EtOH adsorbed on bare Ru(10-10), coverage 1.09 per nm², intact by rev-vdW-DF2 → shortest bond from adsorbate O to surface Ru 2.22 Å